First-principles data

r2SCAN run on tetragonal SnAu2Pd5 [No. 139] finished: interband ε2 (3 eV) = 10, interband ε2 (5 eV) = 5.4
r2SCAN run on orthorhombic Ti2C [No. 60] finished: plasma frequency = 2.47 eV, rms Fermi velocity = 2.17 ×10⁵ m/s, resistivity times mean free path = 18.9 ×10⁻¹⁶ Ω m², lowest plasma frequency = 1.97 eV, highest plasma frequency = 2.83 eV, resistivity times mean free path along best axis = 15.8 ×10⁻¹⁶ Ω m²
r2SCAN+rVV10 run on orthorhombic CdNa2Br4 [No. 65] finished: bulk over shear modulus = 1.62, longitudinal sound speed = 2.88 km/s, transverse sound speed = 1.67 km/s, mean sound speed = 1.86 km/s, Debye temperature = 182 K, minimum lattice thermal conductivity = 0.37 W/(m K)
HSE06 run on monoclinic Cu2(NO3)4·5H2O [No. 15] finished: sizes of the largest moments within atomic spheres (Cu) = 0.78 μB
r2SCAN run on monoclinic BiIrCa4 [No. 15] finished: net spin moment (with spin-orbit coupling) = 0.24 μB per formula unit
r2SCAN+rVV10 run on monoclinic C16H10Se4 [No. 14] finished: hole mass (along c) = 3.8 m_e, hole mass (along b) = 9.7 m_e, hole mass (normal to the bc plane) = 22 m_e
r2SCAN shifted to the HSE06 gap run on monoclinic PuSbO5 [No. 15] finished: refractive index at long wavelengths = 2.07, electronic permittivity = 4.30, refractive index at 589 nm = 2.14, birefringence at long wavelengths = 0.340, birefringence at 589 nm = 0.384, Abbe number = 21
r2SCAN run on hexagonal Pd2Mg3Sr [No. 191] finished: field gradient Vzz (Sr) = 6.79 ×10²¹ V/m², field gradient's asymmetry (Sr) = 0.00, quadrupole coupling size (Sr) = 50.1 MHz, highest NQR line (Sr) = 8.35 MHz, field gradient Vzz (Mg) = 2.12 ×10²¹ V/m², field gradient's asymmetry (Mg) = 0.01
r2SCAN+rVV10 run on orthorhombic MgRbCs2Cl5 [No. 71] finished: energy above hull = 40 meV/atom, cohesive energy = 3.49 eV/atom, density = 3.16 g/cm³
HSE06 run on monoclinic V4MgO8 [No. 8] finished: mean electron mass = 2.50 m_e
r2SCAN+rVV10 run on monoclinic Cu2CeBa2Se5 [No. 12] finished: energy of formation = -1.65 eV/atom
r2SCAN run on rhombohedral Al7Cu2YLa2 [No. 166] finished: energy of formation = -0.50 eV/atom